{"compound": "Mg5IrPd4", "space_group": "P4/mmm", "method": "r2SCAN", "dNN(Mg–Ir) [angstrom]": 2.68, "dNN(Mg–Pd) [angstrom]": 2.71}
{"compound": "MgPt2Cu", "space_group": "Cmmm, #65", "method": "r2SCAN", "dNN(Mg–Pt) [angstrom]": 2.68, "dNN(Pt–Cu) [angstrom]": 2.68}
{"compound": "Co2CrGa Heusler alloy", "method": "r2SCAN", "dNN(Co–Cr) [angstrom]": 2.46, "dNN(Co–Ga) [angstrom]": 2.46}
{"compound": "ordered spinel Li2NiGe3O8", "method": "r²SCAN+U", "dNN(Ge–O) [angstrom]": 1.87, "dNN(Li–O) [angstrom]": 1.95, "dNN(Ni–O) [angstrom]": 2.08}
{"compound": "Ca2CuAu4Ga3", "space_group": "P-4m2", "method": "r2SCAN", "dNN(Au–Ga) [angstrom]": 2.49, "dNN(Cu–Au) [angstrom]": 2.58, "dNN(Ca–Au) [angstrom]": 3.32}
{"compound": "Mg2Pd2Al", "space_group": "C2/c, #15", "method": "r2SCAN", "dNN(Pd–Al) [angstrom]": 2.44, "dNN(Mg–Pd) [angstrom]": 2.78}
{"compound": "C24H20N2O12", "space_group": "P-1", "method": "r²SCAN+rVV10", "dNN(H–O) [angstrom]": 1.00, "dNN(H–N) [angstrom]": 1.04, "dNN(C–H) [angstrom]": 1.08, "dNN(C–O) [angstrom]": 1.22, "closest C–C contact distance [angstrom]": 1.39}
{"compound": "La3Zn2Ga4", "space_group": "C2/m, #12", "method": "r2SCAN", "dNN(Zn–Ga) [angstrom]": 2.53, "dNN(La–Ga) [angstrom]": 3.19}
{"compound": "YPt7P2", "space_group": "I4/mmm, #139", "method": "r2SCAN", "dNN(Pt–P) [angstrom]": 2.41, "dNN(Y–Pt) [angstrom]": 2.83}
{"compound": "Rh2MnSi", "space_group": "Fm-3m, #225", "method": "r2SCAN", "dNN(Rh–Mn) [angstrom]": 2.58, "dNN(Rh–Si) [angstrom]": 2.58}
{"compound": "Fr2AgGaF6", "space_group": "Fm-3m, #225", "method": "r2SCAN", "dNN(Ga–F) [angstrom]": 1.92, "dNN(Ag–F) [angstrom]": 2.54, "dNN(Fr–F) [angstrom]": 3.16}
{"compound": "C18H16AuCl2N2P", "space_group": "P-1, #2", "method": "r²SCAN+rVV10", "dNN(N–H) [angstrom]": 1.03, "dNN(H–C) [angstrom]": 1.08, "dNN(N–C) [angstrom]": 1.33, "closest C–C contact distance [angstrom]": 1.38, "dNN(C–Cl) [angstrom]": 1.74, "dNN(C–P) [angstrom]": 1.80}